Calculations on an O atom (bonded to 2 Si at 1.61 to 1.64 Å with an angle of 145°; 3.5 Å from the defect's centre; 1.0 Å into the amorphous SiO2 from the Si0.75Ge0.25/SiO2 interface at the channel's upper face) at an O vacancy with added H and OH (charge 0; 0.2 Å into the amorphous SiO2 from the Si0.75Ge0.25/SiO2 interface at the channel's upper face) in a stack of HfO₂/SiO₂/Si₀.₇₅Ge₀.₂₅(001) (channel strained to Si) with PBEsol ΔSCF on HSE06 geometries (remark: atoms' shifts narrowly missed their lab check; one small model of the interface; the alloy is an ordered stand-in) yield an O 1s chemical shift relative to the same atom in the absence of the defect of 0.14 eV, an initial-state contribution to the O 1s core-level shift relative to the same atom without the defect of 0.16 eV and a final-state contribution to the O 1s core-level shift relative to the same atom without the defect of -0.02 eV.
Calculations on an SnS-type monolayer of SiS (in a form with the polar displacement along the diagonal, on its own relaxed lattice) with DFT (LDA) (remark: not checked against measurements; the gap closes away from the polar form, so it's sensitive to the k-mesh; the gap closes, so it's sensitive to the k-mesh) yield an energy difference ΔE relative to the polar phase of 128.97 meV per 4-atom cell.
With rev-vdW-DF2, we obtain for the band of the N-H stretch of hydrogen-bonded NH2 bonded to Hf and Si (the lower in wavenumber of 2 such; one mode per cell) at the reacting site before the step N-HfCl2(NH2)* + NH3 → N-HfCl(NH2)2* + HCl (earlier: HfCl4 binds at N-H and loses Cl as HCl, then NH3 replaces the grafted group's Cl with NH2, releasing HCl) on β-Si3N4(0001) with 6.0 NH2 and 6.0 NH per nm² (1.5 nm² cell) (remark: such values missed their lab check in r2SCAN+rVV10) a harmonic vibrational frequency of 3077 cm^-1.
With DFT-PBEsol, we obtain for the band of the Si-O stretch of OH bonded to Si (2 modes per cell) at the reacting site before the step Mg-O-H* + Hf(NMe2)4 → Mg-O-Hf(NMe2)3* + HNMe2 (earlier: MgCp2 binds at O-H and loses Cp as CpH, then H2O replaces the grafted group's Cp with OH, releasing CpH) on α-cristobalite SiO₂(101) slab bearing 4.9 single silanols (≡Si-OH) per square nanometer of surface (supercell cross-section 1.6 nm²) (remark: such values missed their lab check in r2SCAN+rVV10; other bonds also changed, which the equation doesn't show) a harmonic freq. (intensity-weighted avg.) of 878 cm^-1.
With PBEsol ΔSCF on r2SCAN+rVV10 geometries, we obtain for a Si atom (in C3H9Si; bonded to 3 C, and to N of the surface) of the adsorbed product of the step SiMe3(NHSiMe3) → SiMe3* + NHSiMe3* on bare TiN(100) (coverage 0.86 per nm²) (remark: not checked against measurements; the program warned about the relaxation's electronic state; the product may have lower forms; the hole is probably overscreened in this small cell) a core-level Si 2p3/2 binding-energy shift (relative to Si bonded to N and 3 C in gaseous SiMe3(NHSiMe3), after adding the adsorbate-free surface's work function) of -1.45 eV.
Calculations on fluorine atoms randomly occupying copper lattice sites in cubic Cu [Fm3̄m] (concentration of 12.0 per 100 host sites) with DFT-PBEsol (remark: the lattice partly rebuilt itself on relaxing) yield a typical dNN(F–F) of 2.54 Å, a typical nearest-neighbor distance from F to Cu of 2.08 Å and a typical dNN(Cu–Cu) of 2.45 Å.
Calculations on the recoil ejection of W from the surface of (2×1) O overlayer of 0.5 ML coverage on W(110), O in threefold hollows (W given momentum along the outward surface normal, 10 W-W and 1 W-O bonds to the rest of the surface, Δz = 1.20 Å below the highest atom, 1.13 nm² cell, 0 K) with DFT-r2SCAN yield an average W-W bond length to the surface before the kick of 2.89 Å, a pre-recoil W–O bond distance between the kicked species and the surface of 2.05 Å, a pre-recoil Bader charge QB of the W that receives the kick of 0.35 e, a pre-recoil average Bader net charge of the oxygen atoms bonded to it of -1.04 e and a pre-recoil average Bader net charge of the tungsten atoms bonded to it of 0.32 e.
Calculations on the ligand transfer F* + B(NMe2)3 → NMe2* + BF(NMe2)2, which hands NMe2 to a top Li atom (originally bonded to 5 F) on LiF(100) (1.18 nm² cell) with RPBE//r2SCAN+rVV10 (remark: not checked against measurements) yield an E_ads of the reactant prior to reaction (more negative = stronger binding) of 0.40 eV and a net reaction energy including product desorption, relative to the separated reactants, for the lowest-energy surface form found of 2.27 eV.
With r2SCAN+rVV10, we obtain for polar orthorhombic (Pca21) Hf0.5Zr0.5O2 with Y on 9.38% of the cation sites and V on 9.38% of the cation sites (stress-free, one quasi-random Hf13Zr13Y3V3O64 cell) (remark: the polar phase is strongly distorted) an average volume per cation of 34.12 Å³ and a d_polar, anion average, referenced to fluorite sites of 0.185 Å.
With PBE0-D3(BJ)/SMD//B3LYP-D4, we obtain for H₃O⁺-promoted acid hydrolysis of the Si-Cl bond of the halogen-etched Si model cluster Si(SiH₃)₃-Cl in water (1 explicit waters beyond the reactants, c(etchant) = 1 mol/L, direct, no adduct) (remark: this method missed its lab check; the change with temperature is unreliable; rough, as its top isn't a saddle; with so few waters the barrier may be far off) a log10 of the reaction rate per bond in 1/s from the Eyring equation at 80 °C with 1 M etchant of -6.1 and a log10 of the reaction rate per bond in 1/s from the Eyring equation at 160 °C with 1 M etchant of -4.0.
With DFT-PBEsol, we obtain for TiO₂ in the anatase structure with 1 interstitial B accompanying 3 B-for-Ti substitution per 16 formula units (lowest-energy configuration found, relaxed to zero stress, space group P1, parent anatase axes with a ≤ b, single domain at 0 K and constant strain) (remark: the same calculation in r2SCAN+rVV10 missed its lab check) a dielectric constant along a between fields of ±1 MV/cm of 35.6, a P_ind at 1 MV/cm along the less polarizable of +a and −a of 3.02 μC cm⁻², an a-axis stored energy density U at 1 MV/cm for the stiffer polarity of 1.50 J/cm³, a field-induced polarization along a at 1 MV/cm (softer sense) of 3.11 μC cm⁻² and a stored energy density at 1 MV/cm along a (softer field polarity) of 1.56 J/cm³.
Calculations on the reaction Ti(CH3NCH2)(N(CH3)2)3* → Ti(N(CH3)2)3* + CH3NCH2* on Si/Ti-terminated C54-TiSi2(131) (axes a < b < c) with harmonic transition-state theory on rev-vdW-DF2 (remark: this method missed its lab check on barriers) yield a log10 kf(200 °C) in s⁻¹ of 9.3, a log10 kf(300 °C) in s⁻¹ of 10.0, a log10 kf(400 °C) in s⁻¹ of 10.4 and a log10 kb (s⁻¹ per site, unit coverages) at 300 °C of -2.2.
With harmonic transition-state theory on RPBE//rev-vdW-DF2, we obtain for the reaction Si3H8* → SiH3SiH2SiH2* + H* on Si-terminated MnP-type RhSi(011) (axes b < a < c) precovered with 4.4 PF3 per nm² (cell cross-section 1.58 nm^2) (remark: the saddle has no imaginary mode on a rigid slab; any barrier to entering the layer is left out) a common logarithm of the reaction probability per surface collision from the gas phase at 300 °C, layer blocking not included of -14.8.
Calculations on Be-doped AlP (F-43m, 6.25% of Al sites substituted, 1.5×10²¹ cm⁻³) (periodic charge-neutral doping, pristine r2SCAN lattice constants) with DFT-r2SCAN (remark: not checked against measurements) yield a direction-averaged linear strain of the lattice at zero stress of -0.500 %, a linear lattice strain per unit dopant concentration of -3.29 Å³ and a calculated ΔEg from dopant-induced strain only of -0.027 eV.
With DFT-r2SCAN, we obtain for a complex of scandium on the silicon site and a silicon antisite on the carbon site in 4H-SiC [P6₃mc] (most favourable atomic arrangement for each defect charge) (remark: not checked against measurements) a lowest principal elastic dipole moment at charge +1 and EF = Ev (positive sign: defect expands the lattice) of 12.0 eV, a P2 (principal elastic dipole components ordered P1 ≤ P2 ≤ P3, positive = expansive), q = +1, EF = E_VBM of 28.5 eV and a P1 in the +1 charge state for EF = Ev (elastic dipole principal values ordered P1 ≥ P2 ≥ P3, positive for dilatation of the crystal) of 36.4 eV.
Calculations on an O atom (neighbours Ga at 1.87 Å (which has 4 O), Zn at 1.89 Å (4 O), Ga at 1.90 Å (5 O)) in a-In–Ga–Zn–O with cation ratio In:Ga:Zn = 1:4:1 (quenched sample no. 5, free of defects, convolved with a 1 eV broadening function, energies calibrated on the observed peak of ZnO) with r2SCAN with half a core hole (remark: not checked against measurements; a learned potential made the glass) yield a maximum cross section σ_max of the sole O K-edge absorption peak of 1.28 Mb.
Calculations on Mo substituting for Al at the Σ3 (112)[11̄0] symmetric tilt grain boundary in L1_2 Al₃Sc (solute on the roomiest Al site, 1.64 nm² of boundary per solute atom) with DFT-r2SCAN (remark: not checked against measurements) yield a segregation energy from substitutional solution in the Al₃Sc bulk (negative when the solute is bound) of 0.41 eV.
Calculations on vacancy-mediated migration of antimony in hexagonal TaN [P6̄m2] (substituting for N, as a complex with a vacant N site) with RPBE on r2SCAN geometries (remark: the same calculation in r2SCAN missed its lab check; a structure wasn't relaxed in its final electronic state) yield an extrinsic diffusion activation energy (fixed vacancy concentration) of 3.79 eV.
With LAK on r2SCAN geometries, we obtain for Cd-doped AlAs (F-43m, 6.25% of Al sites substituted, 1.4×10²¹ cm⁻³) (neutral dopants in a periodic supercell, undoped r2SCAN lattice parameters, without SOC) (remark: not checked against measurements) a dopant scattering strength for holes 0.18 eV from the band edge at scattering vector 0.78 Å⁻¹, as rms matrix element times cell volume of 120 eV Å³.
With RPBE on rescaled rev-vdW-DF2 geometries, we obtain for H in place of one Al atom in the top plane of the Al/Rh-terminated RhAl(110) surface (H sits at the side of the vacancy, whose formation is included) (remark: the same calculation in rev-vdW-DF2 missed its lab check on pure metals) a H-for-Al substitution energy vs. ½ H₂(g) and bulk Al of 2.33 eV and a segregation energy E_seg with respect to the same type of site at a depth of 4.3 Å (negative if this site is favoured) of -0.47 eV.
Calculations on O absorbed interstitially just beneath the Ti₅Si₃(0001) surface with Si/Ti termination (4.2 O/nm² adlayer (2 per cell), weakest-bound atom placed in its most stable position 2.15 to 4.3 Å beneath the surface, all others adsorbed) with RPBE on rescaled rev-vdW-DF2 geometries (remark: the same calculation in rev-vdW-DF2 missed its lab check on pure metals; run without spin, though it may be magnetic) yield an energy with respect to surface-adsorbed O of -1.88 eV.
With r2SCAN+rVV10//rev-vdW-DF2, we obtain for the reaction SiCl4* → SiCl3* + Cl* on Ni-terminated δ-Ni2Si(100) (axes b < a < c) precovered with 5.7 Cl per nm² (1.05 nm² cell) (remark: the same calculation in rev-vdW-DF2 missed its lab check on clean surfaces' barriers; DFT didn't follow the whole path; the clean surface's value is doubtful) a TS energy shift, covered minus clean surface, gas-referenced of 0.63 eV.
Calculations on a complex of a silicon antisite on the hafnium site and a vacant oxygen site in hafnon (HfSiO₄) (most favourable atomic arrangement for each defect charge) with DD-r2SCAN (remark: not checked against measurements) yield a lowest eigenvalue of the elastic dipole tensor in charge state 0 (positive for lattice expansion) of -24.0 eV, a second-largest principal component of the elastic dipole tensor for charge state 0 (positive if the defect expands the lattice) of -11.6 eV and a largest principal value of the elastic dipole tensor in charge state 0 (positive for lattice expansion) of 0.3 eV.
Calculations on SiH₃N(CH₃)₂* dissociating to SiH₂N(CH₃)₂* + H* on Co/Si-terminated CoSi(100) at 0.6 iPr-dad/nm² (1.56 nm² cell, iPr-dad: 1,4-diisopropyl-1,4-diazabutadiene) with optB88-vdW//rev-vdW-DF2 (remark: the same calculation in rev-vdW-DF2 missed its lab check on clean surfaces' barriers; the top lies below the separated reactants or products) yield an apparent activation barrier, referenced to the gas-phase reactant of -2.01 eV.
With RPBE-D3(0) on r2SCAN+rVV10 geometries, we obtain for one H2 molecule on free-standing pristine monolayer 1H-WS2 (remark: r2SCAN+rVV10 missed its lab check on the few such cases measured; the gas bonds to the opening on its way, and may stay there; the molecule splits and forms again on the way; partly strain, at r2SCAN+rVV10's lattice constant) an ETS − E_sheet − E_gas for permeation of 5.28 eV.
Calculations on a C atom (in C5H7O2; bonded to H and 2 C, and to Ir of the surface) of the adsorbed product of the step Cu(acac)2 → Cu(acac)* + acac* on adsorbate-free Ir(111) (coverage 0.98 × 10¹⁴ cm⁻²) with RPBE ΔSCF on r2SCAN+rVV10 geometries (remark: its lab check passed, but had no case like this; the product may have lower forms) yield a binding energy of the C 1s photoemission line (zero at the Fermi level, calibrated using one measured line) of 284.20 eV.
Calculations on HfI₄ + CH₃CH(CH₃)OH → Hf(CH₃CH(CH₃)O)I3 + HI (protonolysis, gas phase) with r2SCAN-D4//ωB97X-D3(BJ) (remark: the same calculation in ωB97M-V missed its lab check on activation energies) yield an enthalpy barrier at 298 K with respect to the free reactants on the singlet potential energy surface of -11.6 kJ mol⁻¹.
With DFT-r2SCAN, we obtain for Al on Si's site next to F on O's site in ZrSiO4 [I41/amd] (charge 0) a net Bader charge of one oxygen atom located 2.0 Å from the centre of the defect of -1.44 e, an average partial charge from Bader analysis of 2 oxygen atoms 2.2 Å away from the defect center of -1.43 e, a net Bader charge of one zirconium atom located 2.7 Å from the centre of the defect of 2.75 e, an average partial charge from Bader analysis of 2 oxygen atoms 3.0 Å away from the defect center of -1.49 e, a net Bader charge of one zirconium atom located 3.0 Å from the centre of the defect of 2.75 e and an average partial charge from Bader analysis of 2 oxygen atoms 3.1 Å away from the defect center of -1.48 e.
With PBE0-D3(BJ)/SMD//B3LYP-D4, we obtain for the aqueous cleavage of the Si-O bond of SiH2(SiH3)-OH (a cluster model of silicon) by water (helped by H3PO4) (3 further explicit waters, etchant at 1 mol/L, associative path) (remark: this method missed its lab check) a Gibbs free energy of the reactant complex relative to the separated reactants at 25 °C of 19.5 kJ mol⁻¹, a Gibbs free energy of the intermediate (adduct) relative to the separated reactants at 25 °C of 61.2 kJ mol⁻¹, a Gibbs free energy ΔG at 25 °C of the second transition state, in which the Si–O bond breaks and H is transferred, referenced to infinitely separated reactants of 59.7 kJ mol⁻¹ and a Gibbs free energy change from the separated reactants to the product complex at 25 °C of 12.0 kJ mol⁻¹.
With LAK on r2SCAN geometries, we obtain for an O atom (bonded to 2 In and 2 Ga at 1.90 to 2.29 Å) in amorphous oxide of In and Ga in the atomic ratio 1:2 (quenched structure 3, no defects) (remark: such values missed their lab check; a learned potential made the glass; the sign means little, as η is near 1) a C_Q(¹⁷O) of -2.59 MHz.
Calculations on the aqueous cleavage of the Si-Ge bond of SiH2(OH)-GeH3 (a cluster model of SiGe) by HF2⁻ with NH4⁺ (3 further explicit waters, etchant at 1 mol/L, its parts already together, associative path) with ωB97M-V/C-PCM//B3LYP-D4 (remark: this method missed its lab check; the change with temperature is unreliable; ωB97M-V's barriers for Ge and SiGe are far above those from measured etch rates) yield a log10 of the reaction rate per bond in 1/s from the Eyring equation at 80 °C with the preassociated etchant complex at 1 M of 1.7.
Calculations on a complex of carbon on the boron site and a vacant nitrogen site in h-BN (at the measured lattice, charge 0, atom: B with 2 N at 1.46 to 1.53 Å and 1 B at 1.99 Å, 1.3 Å from the defect) with PBEsol ΔSCF on r2SCAN geometries (remark: such values missed their lab check, which had only other elements) yield a B 1s binding energy shift with respect to the pristine bulk of -0.30 eV.